We ran r2SCAN on Ga2AlP2As (Pmm2) and found that its harmonic mean of the directional hole effective masses is 0.253 mₑ. We ran r2SCAN on delafossite copper indium oxide (R-3m) (remark: doubtful) and found that its harmonic mean of the directional hole effective masses is 3.284 mₑ. When orthorhombic perovskite cadmium metatitanate (Pnma) (-0.8% uniaxial strain along [001]) is calculated with r2SCAN, the harmonic mean of the directional hole effective masses is 4.728 mₑ, the optical transition energy (median) is 5.548 eV, the strain energy per atom is 0.607 meV atom⁻¹ and the applied uniaxial stress (σ > 0 for tension) is -2.022 GPa. When Ag2BiSbO4 (C2) (on the lattice of K2BiSbO4) is calculated with HSE06 (remark: doubtful), the harmonic mean of the directional hole effective masses is 1.598 mₑ. When C6H12Se2 (P-1) is calculated with r2SCAN+D3(BJ) (remark: doubtful), the harmonic mean of the directional hole effective masses is 4.171 mₑ. When Ag3NbSe2Te2 (Fmm2) is calculated with optB88-vdW (remark: doubtful), the harmonic mean of the directional hole effective masses is 0.530 mₑ. When CaBaTi2O6 (P4mm) is calculated with r2SCAN (remark: doubtful), the harmonic mean of the directional hole effective masses is 1.475 mₑ. We ran PBEsol on CaOF (C2/m) (remark: doubtful) and found that its harmonic mean of the directional hole effective masses is 7.608 mₑ. When C7H6N2 (P21) (at 0.5 GPa) is calculated with LDA (remark: doubtful), the harmonic mean of the directional hole effective masses is 6.022 mₑ. When C16H14IN3Se2 (P1) is calculated with r2SCAN+rVV10, the harmonic mean of the directional hole effective masses is 3.921 mₑ. We ran PBEsol on Ge2SnSiO8 (Pmmm) (+2% uniaxial strain along [001]) and found that its harmonic mean of the directional hole effective masses is 1.510 mₑ, its strain energy per atom is 4.761 meV atom⁻¹ and its applied uniaxial stress (σ > 0 for tension) is 7.932 GPa. We ran r2SCAN on Al6AsP5 (Cm) (+2% uniaxial strain along [001]) and found that its harmonic mean of the directional hole effective masses is 0.352 mₑ, its strain energy per atom is 3.415 meV atom⁻¹ and its applied uniaxial stress (σ > 0 for tension) is 2.661 GPa. We ran PBEsol on monoclinic indium orthotantalate (-0.5% biaxial strain in the (001) plane) and found that its harmonic mean of the directional hole effective masses is 1.983 mₑ, its strain energy per atom is 0.648 meV atom⁻¹ and its half-trace of the in-plane stress tensor (compression negative) is -1.465 GPa. When Cd3ZnS3Se (Amm2) is calculated with TASK, the harmonic mean of the directional hole effective masses is 0.454 mₑ and the optical transition energy (median) is 7.351 eV. We ran HSE06 on r-boron nitride (R3m) (at 4.5 GPa) (remark: doubtful) and found that its harmonic mean of the directional hole effective masses is 0.851 mₑ. When C4H10F4GeS2 (P21/c) (at 3 GPa) is calculated with MS0 (remark: doubtful), the harmonic mean of the directional hole effective masses is 8.314 mₑ.